Crystal & Case & Functional & Remark & Result \\
\hline
cubic GaAs & substitutional oxygen on the arsenic site complexed with substitutional silicon on the gallium site, charge +2, Cs symmetry, local vibrational mode: the 2nd highest of 4 & r2SCAN & - & Δω$_{harm}$ (²⁸Si→³⁰Si at defect Si) -10.7 cm-1; harmonic wavenumber shift Δν on substituting ¹⁸O for ¹⁶O at the defect's oxygen site -1.4 cm-1 \\
B–O bond cleavage in B(OH)$_2$-OB(OH)$_2$ (a cluster model of B$_2$O$_3$) by H$_3$PO$_4$ in aqueous solution & 3 further explicit waters, etchant at 1 mol/L, associative path & PBE0-D3(BJ)/SMD//B3LYP-D4 & this method missed its lab check & relative free energy ΔG of the adduct IM1 at 25 °C (separated reactants taken as zero) 31.0 kJ/mol \\